{"compound": "Cd₄Hg₃Te₇", "space_group": "Imm2, No. 44", "system": "neutral antisite tellurium on the mercury sublattice (Te(Hg)) (site 2 of 3), 28-atom cell, from the pure elements", "method": "vdW-DF3-opt1", "remark": "doubtful: it includes the strain energy of another functional's geometry", "formation energy [eV]": 1.39}
{"compound": "melilite-type CuO₇Si₂Sr₂", "system": "nitrogen substituting for oxygen (N(O)) (site 1 of 3), 7.14% N", "method": "PBEsol+SOC", "net μ_spin per cell [μB]": 2.991, "largest atomic spin magnetic moment [μB]": 0.659, "max. abs. orbital moment on a single atom [μB]": 0.153}
{"compound": "Br₇CsY₂", "space_group": "Cmmm, No. 65", "method": "HSE06 hybrid DFT", "computed VBM–CBM gap [eV]": 4.09}
{"compound": "Au₄Mg₂ScSr", "space_group": "R3̄m, No. 166", "system": "neutral strontium vacancy (V(Sr)), 32-atom cell, from the pure elements", "method": "mBEEF", "remark": "doubtful: it includes the strain energy of another functional's geometry", "formation energy [eV]": 3.34}
{"compound": "Co₃Fe", "space_group": "I4/mmm, No. 139", "method": "DFT (PBEsol)", "V/N [Å^3/atom]": 10.6}
{"compound": "Ir₃Y", "space_group": "C2/m, No. 12", "system": "neutral interstitial hydrogen (Hᵢ), 36-atom cell", "method": "HISS", "electronic DOS in a window of about ±0.4 eV centered on the Fermi energy [states/eV per atom]": 0.556}
{"compound": "Ca₂Ir₄MnP₃", "space_group": "P4̄m2, No. 115", "method": "DFT-LDA", "remark": "not the ground state; doubtful: it includes the strain energy of another functional's geometry", "E_form [eV per atom]": -0.71}
{"compound": "Ge₂W", "space_group": "I4/mmm, No. 139", "system": "titanium substituting for tungsten (Ti(W)), 1 in 9", "method": "r2SCAN+D3(BJ)-ATM", "electronic DOS in a window of about ±0.4 eV centered on the Fermi energy [states/eV per atom]": 0.268}